Compound, Space group, System, Method, Remark, Result
HZO, "Pc, no. 7", "defect pair of hafnium-site tantalum and a zirconium vacancy (Ta_Hf–V_Zr), ordered alloy, ground-state structure in each charge state", DD-r²SCAN, not checked against measurements, "ΔV_rel (q = -3, EF = EV) 6.1 Å3; ΔV_rel (q = -3, EF = EC) -0.4 Å3; sensitivity of the defect formation energy to biaxial tensile strain in the (001) plane, charge state -3, electron chemical potential at the VBM -54 meV/%; linear coefficient of E_f(ε) for uniaxial stress in the [100] direction, ε > 0 in tension, charge state -3, εF at the VBM 53 meV/%"
amorphous InZnO_x (In/Zn = 1/5), -, "O atom (bonded to 4 Zn; 3.26 Å from the defect) at an O vacancy (charge 0; the missing O was bonded to 2 In and 2 Zn; nearest metals In at 1.2 Å, Zn at 2.0 Å, In at 2.5 Å, Zn at 2.7 Å and Zn at 3.6 Å)", LAK on r²SCAN geometries, such values missed their lab check; a learned potential made the glass, nuclear quadrupole coupling constant C_Q of ¹⁷O 1.74 MHz
"InGaZnO4 (amorphous, low density, 4.75 g/cm³)", -, "O atom (bonded to 1 In, 1 Ga and 1 Zn; 3.73 Å from the defect) at two interstitial H from a split H2 (charge 0; as one H on metal and a hydroxyl; the metals nearest to either H are Zn at 1.9 Å, In at 1.9 Å, Ga at 2.4 Å, In at 2.5 Å and Zn at 3.2 Å)", HSE06 on r²SCAN geometries, such values missed their lab check; a learned potential made the glass, nuclear quadrupole coupling constant C_Q of ¹⁷O 4.72 MHz
reaction Ti(N(CH3)2)2Cl2* → Ti(N(CH3)2)Cl2* + N(CH3)2* on Si-terminated C54-TiSi2(111) precovered with 13.9 H per nm², -, slab cell with a surface area of 1.36 nm², rev-vdW-DF2, "this method missed its lab check on clean surfaces' barriers; the surface itself rearranges; the layer rearranges into a higher form than its reference, and a lower one may exist; may include a further rebuilding of the surface; getting through the layer probably has a higher barrier; it binds differently on the clean surface", "transition-state destabilization relative to the clean surface, both energies referenced to the gas (positive = less stable) 1.06 eV"
adsorbate-free Ta (110) facet, -, "C atom (bonded to 3 H and Si, and to Ta of the surface) of intact adsorbed SiMe3(NHSiMe3), surface concentration Γ = 0.81 nm⁻²", RPBE ΔSCF on r²SCAN+rVV10 geometries, not checked against measurements, "core-level C 1s binding-energy shift (relative to C bonded to 3 H and Si in gaseous SiMe3(NHSiMe3), after adding the adsorbate-free surface's work function) -0.82 eV"
non-crystalline In2O3, -, interstitial H (charge -1; with two electrons trapped on metals), DFT-r2SCAN, not checked against measurements; a learned potential made the glass; with the core hole its sign may differ; most sites may ionize in a larger cell; some sites aren't minima in HSE06; most sites include a lasting rearrangement of the glass; most sites are probably less stable than at charge +1, "1σ of the initial-state O 1s ΔBE across 35 sites (mean over non-OH O within 4 Å of the defect, vs. the same atoms without the defect) 0.10 eV"
zircon (ZrSiO4), -, "defect pair of an oxygen vacancy and hydrogen in an interstitial position (V_O–H_i), charge -2, spin 1/2, about C1 symmetry, nucleus: O with 1 Si at 1.72 Å and 2 Zr at 2.11 to 2.23 Å, 3.81 Å from the atom with the most spin", DD-PBE0 on HSE06 geometries, "the sign means little, as η is near 1", ¹⁷O quadrupolar coupling constant CQ -2.73 MHz
Al0.25Ga0.75N with Si3N4 films on its polar faces, -, N atom (bonded to 3 Si at 1.65 to 2.01 Å; 1.6 Å from the defect's centre; 3.7 Å into the amorphous Si3N4 from the interface at the N face (000-1) of Al0.25Ga0.75N) at an N vacancy (charge +1; 2.3 Å into the amorphous Si3N4 from the interface at the N face (000-1) of Al0.25Ga0.75N) in a stack, PBEsol ΔSCF on HSE06 geometries, atoms' shifts narrowly missed their lab check; one small model of the interface; includes a wider rearrangement of the stack; a bond of the stack has broken; a lower structure may be missing; includes this model's interface dipole, "N 1s XPS peak shift towards higher binding energy from the mean peak position inside defect-free Al0.25Ga0.75N -0.07 eV; initial-state N 1s CLS vs. the mean line of the defect-free Al0.25Ga0.75N interior -0.67 eV; ΔEB(N 1s), final-state component, referred to the average line inside the Al0.25Ga0.75N in the defect-free structure 0.60 eV"
Cl adlayer on the Al-terminated NiAl(100) surface, -, slab cell with a surface area of 1.0 nm², optB88-vdW//rev-vdW-DF2, not checked against measurements, "integral formation energy per adsorbate at 1.0 nm⁻², referred to gaseous Cl2 -2.95 eV; integral formation energy per adsorbate at 3.0 nm⁻², referred to gaseous Cl2 -2.95 eV; integral formation energy per adsorbate at 5.0 nm⁻², referred to gaseous Cl2 -2.92 eV; integral formation energy per adsorbate at 7.0 nm⁻², referred to gaseous Cl2 -2.86 eV; integral formation energy per adsorbate at 8.0 nm⁻², referred to gaseous Cl2 -2.83 eV; integral formation energy per adsorbate at 9.0 nm⁻², referred to gaseous Cl2 -2.79 eV"
non-crystalline In–Ga–Zn oxide with [In]:[Ga]:[Zn] = 3:2:1, -, "Ga atom (bonded to 4 O at 1.82 to 1.89 Å), no defects, quench #6", DFT-r2SCAN, such values missed their lab check; a learned potential made the glass, nuclear quadrupole coupling constant C_Q of ⁷¹Ga 13.4 MHz; quadrupole asymmetry parameter η 0.62
an O vacancy with 2 N in place of 2 O beside it near the interface of amorphous Al2O3 on amorphous InGa3Zn2O8, -, 0.7 Å into the amorphous Al2O3 from interface 1, HISS, one site in one model; a metastable level in HSE06; the defect moves or rebonds away from this site; includes a wider rearrangement of the stack; an unsure charge correction; a broken-symmetry spin state; the same calculation in HSE06 missed its lab check, thermodynamic transition level ε(+5/+4) relative to the valence band maximum of amorphous InGa3Zn2O8 1.03 eV
H3PO4-mediated Sc–N bond scission in the ScN model cluster Sc(OH)F(H2O)-NHSc(OH)2(H2O) in water, -, "3 additional explicit H₂O, etchant at 1 mol L⁻¹, path starting with binding of the new group at the metal center", ωB97M-V/C-PCM//B3LYP-D4, "this method missed its lab check; includes the metal's uptake of water; the metal may hold too few waters; forms with a further bridge, which can be much lower, were left out", "Gibbs free energy of association of the separated reactants into the reactant complex at 25 °C -132.4 kJ mol⁻¹; ΔG of TS1 for Sc-O bond formation at 25 °C with respect to the separate reactants -122.2 kJ mol⁻¹; Gibbs energy with respect to the infinitely separated reactants of the intermediate with the bond intact and a new group other than water coordinated to the metal at 25 °C -178.3 kJ mol⁻¹; Gibbs free energy of TS2 (Sc–N bond cleavage with H transfer) relative to the separated reactants at 25 °C -129.0 kJ mol⁻¹; relative Gibbs energy of the post-reaction complex (25 °C, separated reactants as zero) -240.1 kJ mol⁻¹"
the gas-phase protolysis Rh(MeCp)(chd) + HI → Rh(chd)I + MeCpH, -, "MeCpH: 1-methylcyclopentadiene, chd: 1,3-cyclohexadiene", transition-state theory with Eckart tunneling on PBE0-D3(BJ)//ωB97X-D3(BJ), the same calculation in ωB97M-V missed its lab check on rates, base-10 logarithm of the limiting high-pressure rate constant k∞ in cm³ molecule⁻¹ s⁻¹ at 100 °C -18.8; base-10 logarithm of the limiting high-pressure rate constant k∞ in cm³ molecule⁻¹ s⁻¹ at 200 °C -17.8; base-10 logarithm of the limiting high-pressure rate constant k∞ in cm³ molecule⁻¹ s⁻¹ at 300 °C -17.0; base-10 logarithm of the limiting high-pressure rate constant k∞ in cm³ molecule⁻¹ s⁻¹ at 400 °C -16.5
orthorhombic iridium monosilicide, "Pnma, no. 62", "suspended 1.07 nm diameter [001]-oriented nanowire, wire stoichiometry Ir20Si20, 40 atoms in the 1D unit cell, temperature 300 K, axial current flow", PBEsol + non-self-consistent spin-orbit coupling on rescaled r²SCAN geometries, not checked against measurements, ballistic conductance Gb with EF shifted by -0.2 eV 2.70 G₀; ballistic conductance Gb with EF shifted by -0.1 eV 3.18 G₀; ballistic conductance Gb with EF shifted by +0.1 eV 2.94 G₀; ballistic conductance Gb with EF shifted by +0.2 eV 2.91 G₀
monoclinic hafnium oxide, "P2_1/c, no. 14", "defect pair of hafnium-site barium and oxygen-site fluorine (Ba_Hf–F_O), most stable geometry for each charge state", DFT-HSE06, not checked against measurements, "ΔV_rel (q = -3, EF = EV) 19.6 Å3; ΔV_rel (q = -3, EF = EC) 19.5 Å3; sensitivity of the defect formation energy to biaxial tensile strain in the (001) plane, charge state -3, electron chemical potential at the VBM -370 meV/%; linear coefficient of E_f(ε) for uniaxial stress in the [100] direction, ε > 0 in tension, charge state -3, εF at the VBM -164 meV/%"
amorphous GaZnO_x (Ga/Zn = 5/1), -, "O atom (of a hydroxyl; neighbours Ga at 1.89 Å (which has 4 O), Ga at 1.89 Å (3 O); H at 0.973 Å; 0.97 Å from the defect) at an O vacancy holding two H (charge +2; as one H on metal and a hydroxyl; the missing O was bonded to 3 Ga; nearest metals Ga at 1.8 Å, Ga at 2.0 Å, Ga at 2.2 Å, Ga at 3.1 Å and Zn at 3.6 Å)", HSE06 on r²SCAN geometries, such values missed their lab check; a learned potential made the glass, nuclear quadrupole coupling constant C_Q of ¹⁷O 8.30 MHz; quadrupole asymmetry parameter η 0.50
non-crystalline In–Ga–Zn oxide with [In]:[Ga]:[Zn] = 2:1:2, -, "Zn atom (bonded to 4 O; 3.02 Å from the defect) at interstitial H (charge -1; as a hydroxyl; nearest metals In at 2.7 Å, Zn at 2.7 Å, Zn at 2.7 Å, Ga at 2.9 Å and Zn at 3.0 Å)", LAK on r²SCAN geometries, "such values missed their lab check; a learned potential made the glass; metals trap two of the electrons, and in HSE06 such forms are almost never as stable as charge +1; includes a lasting rearrangement of the glass", ⁶⁷Zn quadrupole coupling C_Q (eQV_zz/h) 21.3 MHz
α-cristobalite SiO2(101) slab terminated by 4.9 single Si–OH groups per nm² of surface, -, "etch step (*CH2)(*O)2SiF + H(g) → (*CH2)(*O)SiHF + *O• (H• breaking the Si-O back bond, from the Si side; CH2 in place of one of the site's O neighbours), A_cell = 1.63 nm²", transition-state theory on rev-vdW-DF2//r²SCAN+rVV10, r2SCAN+rVV10 missed its lab check on barriers; a lower path may exist; semilocal DFT tends to lower or remove radicals' barriers; the saddle may be that of another motion, log10(r/s⁻¹) for barrier crossing per vacant site from the gas at 1 Torr and 25 °C -29.3; log10(r/s⁻¹) for barrier crossing per vacant site from the gas at 1 Torr and 250 °C -14.6; log10(r/s⁻¹) for barrier crossing per vacant site from the gas at 1 Torr and 600 °C -6.8
reaction AlH(Cp)* → Al(Cp)* + H* on Al/Ir-terminated IrAl(110), -, -, harmonic transition-state theory on rev-vdW-DF2, "this method missed its lab check on barriers; an adsorbate's ring lies on the surface, and has nearly left its metal; DFT didn't follow the whole path", log10 of the forward rate constant in s⁻¹ at 200 °C 6.4; log10 of the forward rate constant in s⁻¹ at 300 °C 7.6; log10 of the forward rate constant in s⁻¹ at 400 °C 8.4
"transition state 3 of the Ti(OH)3-OTi(OH)3 + HF2⁻ reaction in water (Ti–O scission pathway, cluster model of TiO2)", -, "no further explicit waters, etchant at 1 mol/L, a path on which the metal first binds the new group; at this point: Ti-O breaks", B3LYP-D4/C-PCM, -, length of the Ti–O bond to the leaving group 2.820 Å; imaginary frequency magnitude 77 cm-1
an extra Ca atom in silicon-rich hydrogenated amorphous silicon nitride (SiN:H) with 13% H, -, "charge 0, mean over cells", r²SCAN+rVV10 on r²SCAN geometries, not checked against measurements; the glass is a bond-switching model; charge or spin leaves the guest in some cells; a lower path may be missing, energy barrier to migrate 10 Å from the most stable site 2.41 eV
uncovered (110) surface of GeO2 in the rutile structure, -, "top Ge atom (originally bonded to 5 O) carrying 2 acac (the surface has 2 H on its O atoms), 1.43 nm² slab cell", r²SCAN+rVV10, a state may be metastable; sensitive to the slab's thickness, Ge Bader charge 2.56 e; total ligand charge by Bader partitioning -0.98 e; Δz of the Ge atom (positive outward) 3.26 Å; shortest surface bond of the Ge atom 1.76 Å; remaining back-bond count of the Ge atom to the surface 1
amorphous GaZnO_x (Ga/Zn = 1/5), -, "Zn atom (bonded to 4 O; 3.15 Å from the defect) at an O vacancy (charge 0; the missing O was bonded to 1 Ga and 2 Zn; nearest metals Zn at 1.6 Å, Zn at 1.6 Å, Ga at 1.6 Å, Zn at 3.2 Å and Zn at 3.4 Å)", LAK on r²SCAN geometries, "such values missed their lab check; a learned potential made the glass; the sign means little, as η is near 1", ⁶⁷Zn quadrupole coupling C_Q (eQV_zz/h) -22.2 MHz
subsurface interstitial H under the ferromagnetic Ni(111) surface, -, "the most weakly bound atom of an adsorbed layer of 14.7 H atoms/nm² (7 per cell), with the others left on the surface, most stable site up to 2.15 Å deep", RPBE on rescaled rev-vdW-DF2 geometries, the same calculation in rev-vdW-DF2 missed its lab check on pure metals, energy difference ΔE with respect to H at the surface adsorption site 0.47 eV
Ag(111) (clean surface), -, "ordered monolayer of the alkyne C10H18 (R-C≡CH → RCC* + ½ H2, R = octyl)", optB88-vdW on rev-vdW-DF2 geometries, "not checked against measurements; a small difference, which magnifies errors", "incremental reaction energy per added molecule (3.97 → 4.63 nm⁻², negative if exothermic) -1.2 eV; incremental reaction energy per added molecule (4.63 → 5.56 nm⁻², negative if exothermic) -0.9 eV"
Ti-doped α-Ga2O3 (R-3c) with 6.25% of the Ga sites substituted (2.6×10²¹ cm⁻³), -, "q = 0 dopants in a periodic supercell, undoped-host r2SCAN lattice parameters, 1 site symmetry, scalar-relativistic", TASK on r²SCAN geometries, not checked against measurements, computed EC − EV of the undoped host 4.581 eV
gaseous MoO2Cl2, -, name: dichlorodioxomolybdenum, G0W0@ωB97X-D3(BJ)//ωB97X-D3(BJ), not checked against measurements, "negative of the energy of occupied level 7 relative to vacuum, counted from the highest, degenerate levels grouped 15.1 eV; negative of the energy of occupied level 8 relative to vacuum, counted from the highest, degenerate levels grouped 15.2 eV; negative of the energy of occupied level 9 relative to vacuum, counted from the highest, degenerate levels grouped 15.5 eV; negative of the energy of occupied level 10 relative to vacuum, counted from the highest, degenerate levels grouped 15.8 eV; negative of the energy of occupied level 11 relative to vacuum, counted from the highest, degenerate levels grouped 25.5 eV; negative of the energy of occupied level 12 relative to vacuum, counted from the highest, degenerate levels grouped 29.2 eV"
"initially bare diamond(100), with symmetric dimers (2×1), after adsorbing 4.0 HF per nm²", -, "removal of one surface atom as CF4(g), 1.01 nm² cell", r²SCAN+rVV10, not checked against measurements; an upper bound; r2SCAN+rVV10's magnetism here may be an artefact, "lowest-energy removal cost among the sites examined, any ligands taken off the surface 12.60 eV"
Zr_Al at the (211) twin boundary in θ-CuAl2, -, area per solute atom of 0.74 nm², DFT-r2SCAN, not checked against measurements, "Rice-Wang change in cleavage work per impurity atom (negative when embrittling), impurity left in place on cleavage 1.17 eV; change in the Griffith work of interfacial separation due to the solute (solute left at the site where cleavage finds it) 0.25 J/m²; free-surface segregation energy ΔE_seg^FS in CuAl2, relative to the solute on a substitutional bulk site, with the solute where cleavage leaves it (negative = segregation favored) 0.78 eV"
amorphous InGaZnO4 capped with amorphous Al2O3, -, Al atom (bonded to 4 O at 1.72 to 1.87 Å; bonded to the added O; 3.8 Å into the amorphous Al2O3 from the interface) at interstitial O (charge 0; 2.3 Å into the amorphous Al2O3 from the interface) in a stack, HSE06 ΔSCF, atoms' shifts narrowly missed their lab check; one small model of the interface; includes a wider rearrangement of the stack; atoms move off their sites; the frozen core made Al's shifts 12% off in test molecules, ΔEB(Al 2p) referenced to the average line position inside the a-Al2O3 layer without the defect 0.40 eV
rutile (titanium dioxide), -, "titanium-site technetium (Tc_Ti), μ_tot(q = +1) = 2 μB, μ_tot(q = 0) = 3 μB", HISS, depends on the cell's size; the host also self-traps holes; such values missed their lab check, "vertical transition energy for radiative hole capture, initial charge state 0 0.64 eV; vertical photoionization energy for hole emission from charge state +1 2.73 eV"
wurtzite aluminum nitride, "P6_3mc, no. 186", "nitrogen-site antimony (Sb_N), μ_tot(q = 0) = 0 μB, μ_tot(q = -1) = 1 μB", DFT-r2SCAN, "one charge would lose its carrier to a band; from an extrapolated curve; such barriers missed their lab check, and real ones can be far lower", electron capture barrier from Marcus theory (initial charge state 0) 0.31 eV